Computed values

Formula	Symmetry	Case	Method	Remark	Result	measured
rhombohedral Pb3Cd2Se5	R-3m	-	HSE06	-	calculated minimum vertical band gap 0.992 eV	-
Mo5Al2C3	R-3m	-	PBEsol	-	DOS within ~0.2 eV of E_F 0.649 states/eV per atom	-
orthorhombic Cr6FePd5	Immm	-	PBEsol	doubtful	formation energy from the elements 0.1 eV atom⁻¹	-
tetragonal BaAl2HfO6	P4/mmm	-	PBEsol	-	electron band mass 0.53 m_e	-
Ag3TaSSe3	R3m	+2% biaxial strain in the (11-20) plane, other dimensions held	HSE06	-	calculated minimum vertical band gap 3.049 eV; hole eff. mass (directional harmonic avg.) 0.733 m_e; E(ε) − E(0) 3.143 meV/atom; mean biaxial stress (tension positive) 0.843 GPa	-
orthorhombic Ca2CdPBi	Cmc21	-	SevenNet-l3i5 (machine-learned potential)	doubtful: it relaxed to a cell whose proportions differ from the given one's by over 8%	V/N 27 Å3/atom	-
TiNb	Pmmn	-	PET-OMat-S (machine-learned potential)	-	V/N 18 Å3/atom	-
tetragonal Pb2HfNbO6	I4mm	-	r2SCAN+rVV10	doubtful: it includes the strain energy of another functional's geometry	total energy with respect to the P4/mmm structure 2.41 meV/atom	-
orthorhombic F	Cmce	-	vdW-DF-cx	doubtful: it relaxed to a cell whose proportions differ from the given one's by over 8%	V/N 14 Å3/atom	-
brookite TiO2	Pbca	under uniaxial strain of +1.5% in the [100] direction	GFN1-xTB (tight binding)	-	calculated minimum vertical band gap 2.127 eV	unstrained TiO2 (brookite, Pbca): band gap 3.0 eV
LiNbO3-type ZnGeO3	R3c	-	TASK	-	optical transition energy (median) 12.00 eV	-
monoclinic Ba3In2As2P2	Cm	ε_biax = -1.5% in the (001) plane	PBEsol	doubtful: the gap is so narrow that the bands may be crossed or inverted	calculated minimum vertical band gap 0.293 eV	-